DFT results

compound & space group & theory & result \\
\hline
Fe3Li & Pm-3m & DFT (PBEsol) & minimum optical phonon frequency ω$_{min}$ at the Γ point (imaginary modes negative) 240.2 cm⁻¹ \\
Y$_{3}$Sc$_{2}$InN$_{6}$ & P2/m, no. 10 & PET-OMat-S (machine-learned potential) & G$_{VRH}$ 108.0 GPa; modulus of elasticity (Hill average) 264.6 GPa; ν$_{H}$ 0.225; longitudinal wave speed c$_{L}$ in a polycrystal 7.304 km s⁻¹; aggregate shear-wave velocity V$_{S}$ 4.351 km s⁻¹; elastic Debye temperature θ$_{D}$ 602.6 K \\
GeTiCSn & P3m1, no. 156 & PET-OMat-S (machine-learned potential) & single-crystal elastic constant C44 25.65 GPa \\
Ni$_{2}$CoPtAl$_{4}$ & P4/mmm, no. 123 & DFT (PBEsol) & N(E) within ~0.2 eV of E$_{F}$ 0.481 states/eV per atom \\